We ran PBE on Sn3GeO8 in Pmmm and found that its CBM effective mass is 0.16 m_0.
When O4SiTi in Cmmm, no. 65 is calculated with r2SCAN, the CBM effective mass is 0.92 m_0.
We ran PBE on Ni-diopside (CaNiO6Si2) (remark: doubtful) and found that its CBM effective mass is 3.17 m_0.
When Ba2O6SnTi in P4/mmm, no. 123 is calculated with PBE, the CBM effective mass is 0.29 m_0.
We ran r2SCAN on SrCaAsI in Pmm2 (-0.5% biaxial strain in the (001) plane) and found that its CBM effective mass is 0.31 m_0.
When BaO6SnSrTi in Pmmm, no. 47 (+0.5% uniaxial strain along [001]) is calculated with PBEsol, the CBM effective mass is 0.40 m_0.
We ran LDA on O9Sr3Ti2Zr in P-3m1, no. 164 and found that its CBM effective mass is 0.55 m_0.
We ran PBE on Fe2O6PbZr in R3, no. 146 (+2% uniaxial strain along [0001], other dimensions held) (remark: doubtful: the k-points may have missed a band edge, or a crossing of bands) and found that its CBM effective mass is 8.06 m_0.
When ordered Ga0.6Al0.4N in R3m, no. 160 is calculated with BLYP+D3(BJ), the CBM effective mass is 0.23 m_0.
When an atomically thin sheet of SSc6Se4Te4 is calculated with PBEsol (remark: doubtful: the gap is so narrow that the bands may be inverted), the CBM effective mass is 0.49 m_0.
We ran PBEsol on Al2LaO6Y in R32, no. 155 (remark: doubtful: the k-points may have missed a band edge, or a crossing of bands) and found that its CBM effective mass is 1.25 m_0.
When ferroelectric orthorhombic HfO2 (at 7.5 GPa) is calculated with r2SCAN, the CBM effective mass is 1.73 m_0.